Computed values

TlAlSSe (#160), under biaxial strain of +2.25% in the (0001) plane, other dimensions fixed by DFT (PBEsol) → calculated E$_g$ 0.00 eV
ScAlN$_2$ (#12) by PW91 → calculated E$_g$ 1.53 eV
ScAlSi$_2$O$_7$ (#5) by DFT (PBE) → calculated E$_g$ 4.69 eV
2H-SiC, +1% (11$\bar{2}$0) biaxial strain by DFT (r2SCAN) → calculated E$_g$ 2.60 eV; vs experiment: unstrained SiC (2H, P63mc): band gap 3.3 eV (indirect)
SrAl$_2$ZrO$_6$ (#155) by PW91 → calculated E$_g$ 3.48 eV
Pb2OS (P-4m2) by LAK → calculated E$_g$ 0.67 eV
Pb$_2$HfTiO$_6$ (#87) by hybrid DFT (HSE06) (remark: doubtful: the step to a band edge, which was taken from another method's bands, may not hold here) → calculated E$_g$ 3.54 eV
SnZnS$_2$ (#187), in the unit cell of PbZnS$_2$ by HSE06@PBE → calculated E$_g$ 1.88 eV
PbSnO$_2$Se (#123) by r2SCAN+rVV10 → calculated E$_g$ 0.00 eV
Mg$_4$GeSiO$_8$ (#156) by PW91 → calculated E$_g$ 3.98 eV
Li$_6$NbAsO$_8$ (#3), +3% uniaxial deformation along [010] by PBE0@PBE → calculated E$_g$ 5.87 eV
Pt$_2$GeSi (#26), -1.5% uniaxial deformation along [010] by DFT (PBEsol) → calculated E$_g$ 0.00 eV
CdCuO2 (P21/m) by DFT (PBEsol) → calculated E$_g$ 0.00 eV
BaHfNi$_4$Al$_6$ (#191), +1.2% (0001) biaxial strain by DFT (PBE) → calculated E$_g$ 0.00 eV
Ge$_6$SiC$_5$ (#8), pressure: 8 GPa by DFT (PBEsol) → calculated E$_g$ 0.00 eV
Pb2ZnI6 (P3m1), on the lattice of Pb2CdI6 by DFT (LDA) → calculated E$_g$ 1.38 eV
NbTi$_3$O$_8$ (#10), +1% (010) biaxial strain by GFN1-xTB (tight binding) → calculated E$_g$ 0.00 eV
PbSnSe$_3$, 2D sheet, uniaxial strain ε$_{yy}$ = -1.2%, y in-plane and ⊥ shortest lattice vector by r2SCAN+rVV10 → calculated E$_g$ 0.00 eV
AlB$_2$N$_3$ (#38), pressure: 3 GPa by DFT (PBE) → calculated E$_g$ 3.19 eV
GaTaCl8 (P2) by PBEsol0 → calculated E$_g$ 4.65 eV
RhTaO$_4$ (#109) by HSE06@PBE → calculated E$_g$ 2.66 eV
Sr$_2$ZrHfO$_6$ (#25) by SCAN → calculated E$_g$ 4.08 eV
ZnS (#186), initially P63mc, polymorph 1 by MS2 → calculated E$_g$ 2.60 eV; vs experiment: ZnS (phase not stated): band gap 3.6 eV (300 K)
Hf4S3Te3Se2, sheet, -2% biaxial strain in its plane by hybrid DFT (HSE06) (remark: doubtful: the step to a band edge, which was taken from another method's bands, may not hold here) → calculated E$_g$ 0.00 eV
Ti$_2$SnO$_6$ (#5), +2% (001) biaxial strain by DFT (r2SCAN) → calculated E$_g$ 4.17 eV
CrSi$_2$ (#181) by r2SCAN+rVV10 → calculated E$_g$ 0.58 eV; vs experiment: band gap 0.3 eV (300 K)
SrLuCuS$_3$ (#63) by r2SCAN+rVV10 → calculated E$_g$ 1.57 eV
Mg$_3$ZnO$_4$ (#123) by DFT (PBE) → calculated E$_g$ 2.46 eV
HfNb$_4$C$_2$N$_3$ (#160), pressure: 16 GPa by DFT (PBE) → calculated E$_g$ 0.00 eV
TaWRh6 (P4/mmm) by TPSS → calculated E$_g$ 0.00 eV
Al$_4$P$_3$As (#38), -1.2% uniaxial deformation along [010] by DFT (LDA) → calculated E$_g$ 1.19 eV
InGaSe$_2$, 2D sheet by HSEsol → calculated E$_g$ 2.52 eV